Q: What does PBEsol give for WV$_{3}$O$_{8}$ (Pmmm, no. 47)?
A: The average DOS within approximately ±0.4 eV of the Fermi level is 0.533 states/eV per atom, the spin polarisation of the electronic states near the Fermi level is 64.62 % and the largest on-site spin moment is 1.456 μB.

Q: What does PBE give for MgCo$_{2}$ (P6$_{3}$/mmc, no. 194) (AFM, alternating (11$\bar{2}$0) planes)?
A: The average DOS within approximately ±0.4 eV of the Fermi level is 1.334 states/eV per atom and the largest on-site spin moment is 0.000 μB.

Q: What does WC give for HfSi (Cmcm)?
A: The average DOS within approximately ±0.4 eV of the Fermi level is 0.363 states/eV per atom.

Q: What does PBE+D3(BJ) give for AgSbOTe (P3m1, no. 156)?
A: The average DOS within approximately ±0.4 eV of the Fermi level is 0.410 states/eV per atom.

Task: estimate the PW91 result for NbW$_{2}$MoSe$_{8}$ (P$\bar{6}$m2, no. 187) (biaxially strained by -4.5% in the (0001) plane, cell otherwise fixed).
Answer: average DOS within approximately ±0.4 eV of the Fermi level 0.256 states/eV per atom

Q: What does PBEsol give for FeTeS (P2$_{1}$/c, no. 14) (+1% [010] uniaxial strain) (remark: doubtful)?
A: The average DOS within approximately ±0.4 eV of the Fermi level is 0.548 states/eV per atom.

Task: estimate the LDA result for FeAu$_{7}$ (I4/mmm, no. 139) (+2% [110] uniaxial strain).
Answer: average DOS within approximately ±0.4 eV of the Fermi level 0.739 states/eV per atom and largest on-site spin moment 2.923 μB

Q: What does PBEsol give for MnFe$_{2}$Pd$_{4}$Ni$_{5}$ (Pmm2, no. 25) (-1% (001) biaxial strain)?
A: The average DOS within approximately ±0.4 eV of the Fermi level is 0.831 states/eV per atom, the spin polarisation of the electronic states near the Fermi level is -40.55 %, the largest on-site spin moment is 3.415 μB, the E$_{strain}$ is 2.023 meV atom⁻¹ and the mean in-plane stress (negative in compression) is -2.726 GPa.

Q: What does r²SCAN give for HfZrTa$_{2}$O$_{8}$ (Pm, no. 6) (-4.5% [100] uniaxial strain)?
A: The average DOS within approximately ±0.4 eV of the Fermi level is 0.386 states/eV per atom, the E$_{strain}$ is 16.82 meV atom⁻¹ and the tension-positive uniaxial stress is -10.83 GPa.

Task: estimate the r²SCAN result for TiCu$_{3}$Al$_{8}$ (C222, no. 21).
Answer: average DOS within approximately ±0.4 eV of the Fermi level 0.374 states/eV per atom

Q: What does PBEsol give for HfZrTiN$_{3}$ (P$\bar{3}$m1, no. 164) (P$\bar{3}$m1-ordered, unlike-pair fraction 33%)?
A: The average DOS within approximately ±0.4 eV of the Fermi level is 0.335 states/eV per atom and the energy relative to the P3m1 ordering is 0.733 meV atom⁻¹.

Task: estimate the LDA result for NbW$_{3}$S$_{8}$ (P6$_{3}$/mmc, no. 194).
Answer: average DOS within approximately ±0.4 eV of the Fermi level 0.251 states/eV per atom

Q: What does LDA give for Ti$_{4}$CoNi$_{3}$Si$_{4}$ (Pm, no. 6) (+1% (001) biaxial strain)?
A: The average DOS within approximately ±0.4 eV of the Fermi level is 0.605 states/eV per atom, the E$_{strain}$ is 2.735 meV atom⁻¹ and the mean in-plane stress (negative in compression) is 3.315 GPa.

Q: What does r²SCAN give for Ca$_{2}$Ni$_{6}$P$_{5}$ (I4/mmm, no. 139) (external pressure of 6 GPa)?
A: The average DOS within approximately ±0.4 eV of the Fermi level is 0.511 states/eV per atom.

Q: What does rev-vdW-DF2 give for SnPt$_{3}$SSe$_{7}$ (P3m1, no. 156) (+2.4% (0001) biaxial strain)?
A: The average DOS within approximately ±0.4 eV of the Fermi level is 0.249 states/eV per atom.

Task: estimate the TPSS result for Hf$_{2}$WMo$_{3}$N$_{6}$ (P3m1, no. 156) (external pressure of 4 GPa).
Answer: average DOS within approximately ±0.4 eV of the Fermi level 0.351 states/eV per atom

Q: What does r²SCAN give for Ga$_{3}$O$_{4}$ (Fd$\bar{3}$m, no. 227) (+1.6% [001] uniaxial strain, lateral dimensions fixed)?
A: The average DOS within approximately ±0.4 eV of the Fermi level is 0.205 states/eV per atom, the E$_{strain}$ is 2.082 meV atom⁻¹ and the tension-positive uniaxial stress is 3.763 GPa.

Q: What does PBE+rVV10L give for HgMnSSe (R3m)?
A: The average DOS within approximately ±0.4 eV of the Fermi level is 0.423 states/eV per atom and the largest on-site spin moment is 2.618 μB.

Task: estimate the PBEsol result for Sr3Ir2O7 (Ccce) (-2% uniaxial strain along [100]) (remark: doubtful).
Answer: average DOS within approximately ±0.4 eV of the Fermi level 0.509 states/eV per atom

Task: estimate the SCAN result for Hf$_{2}$Zr$_{3}$Ti$_{3}$Si$_{8}$ (Pmm2, no. 25) (external pressure of 12 GPa).
Answer: average DOS within approximately ±0.4 eV of the Fermi level 0.467 states/eV per atom

Task: estimate the PBE+SOC result for rhombohedral bismuth (remark: doubtful).
Answer: average DOS within approximately ±0.4 eV of the Fermi level 0.224 states/eV per atom

Task: estimate the r²SCAN result for Al3B3N5P (Amm2).
Answer: average DOS within approximately ±0.4 eV of the Fermi level 0.087 states/eV per atom

Task: estimate the PBEsol result for Ru3Co6Ni5 (P3m1).
Answer: average DOS within approximately ±0.4 eV of the Fermi level 1.287 states/eV per atom, spin polarisation of the electronic states near the Fermi level -27.21 % and largest on-site spin moment 1.683 μB

Task: estimate the r²SCAN result for HfTaMoC3 (P-3m1) (-1.5% uniaxial strain along [11-20]).
Answer: average DOS within approximately ±0.4 eV of the Fermi level 0.330 states/eV per atom, E$_{strain}$ 4.042 meV atom⁻¹ and tension-positive uniaxial stress -7.544 GPa